First-principles data

## cerium tin oxide CeSnO₄ [R3̄m], 1 + 1 superlattice
PET-OMat-S (machine-learned potential) results
K_0: 169 GPa

## intermetallic Mo₃Rh [Pm3̄n]
PET-MAD-S 1.6 (machine-learned potential) results
K_0: 206 GPa

## Ba₂H₂O₂BrCl [P3m1], 1 + 1 superlattice
MACE-MPA-0 (machine-learned potential) results
K_0: 29 GPa

## intermetallic Mo₂RhCo [I4/mmm]
PBEsol results
K_0: 288 GPa

## Ir2SnGe [P-3m1], 2 + 2 superlattice
PET-OMat-S (machine-learned potential) results
K_0: 163 GPa

## NbGeO₄ [Cmmm], 1 + 1 superlattice
MACE-MPA-0 (machine-learned potential) results
K_0: 190 GPa

## Zr₆GeBi₂ [P6̄]
PET-MAD-S 1.6 (machine-learned potential) results
K_0: 105 GPa

## Sc4Hf2TlIn [P4/mmm], 1 + 1 superlattice
PBEsol results
K_0: 80 GPa